m-HfO₂ (111) slab in vacuum (P21/c, 5 cation layers), with 1 HF taken up on each face per 49 Å² cell by one-shot HSE06 on r²SCAN+rVV10 orbitals and geometries (remark: not checked against measurements; sensitive to the arrangement of H; the k-mesh can miss a band edge) -> E_vac − E_CBM(bulk) averaged over both faces 2.71 eV
vacuum-separated Hf₀.₅Zr₀.₅O₂ (001) slab containing 8 cation planes and constructed from the non-centrosymmetric orthorhombic structure (space group Pca2_1), polar axis c, Hf and Zr in alternate planes, with 1 × (OH⁻ added on the positive face and H⁺ added on the negative face) per 26 Å² cell by r²SCAN+rVV10 (remark: not checked against measurements; sensitive to the arrangement of H; the k-mesh can miss a band edge) -> EA (bulk band edge, positive polar face) 2.33 eV, EA (bulk band edge, negative polar face) 2.04 eV
m-ZrO₂ (1̄11) slab in vacuum (P21/c, 2 cation layers), in-plane lattice relaxed, with areas as cut, bare by one-shot HSE06 on r²SCAN+rVV10 orbitals and geometries (remark: not checked against measurements; the k-mesh can miss a band edge) -> E_vac − E_CBM(bulk) averaged over both faces 2.55 eV
freestanding anatase (I41/amd) TiO₂ (110) slab with 12 cation layers, with 1 H2O taken up on each face per 25 Å² cell by HSE06 on r²SCAN+rVV10 geometries (remark: not checked against measurements; sensitive to the arrangement of H; the k-mesh can miss a band edge) -> E_vac − E_CBM(bulk) averaged over both faces 5.02 eV